Calculated properties

Compound & Symmetry & System & Theory & Result \\
\hline
KNbO2 & P-6m2 & - & G0W0 with the Bethe-Salpeter equation (from r2SCAN) & energy of the lowest direct exciton by G0W0 and the Bethe-Salpeter equation 2.08 eV; calculated binding energy of the exciton that the optical gap counts 0.20 eV \\
manganese iron cobalt arsenide (Mn$_{3}$FeCo$_{4}$As$_{2}$) & I4/mmm, #139 & - & r2SCAN & magnetic moment 0.0 μB per atom \\
Nb5Ge3C & P63/mcm & (21-30) surface & r2SCAN+rVV10 & surface energy 2.5 J/m² \\
PbBe3O4 & P-62c & - & r2SCAN & volume 10 Å³ per atom \\
zirconium lead oxide (Zr$_{2}$PbO) & P$\bar{3}$m1, #164 & - & r2SCAN & magnetic moment 0.0 μB per atom \\
CoNiSi2 & P21 & dilute As solute & PBEsol & heat of solution of As 1.19 eV; heat of solution of As at saturation 1.34 eV; change of volume by one atom of As 3.8 Å³; excess of the heat at saturation over that from the element 0.15 eV \\
W35C37 & Cm & interstitial H & LDA & binding energy of one added H atom 1.32 eV; volume that one added H atom takes up 0.2 Å³; change of the cell's net moment with one H atom added 0.00 μB \\
copper zirconium oxide (CuZr$_{2}$O$_{5}$) & P$\bar{1}$, #2 & (100) face & r2SCAN+U+rVV10 & surface energy 0.5 J/m² \\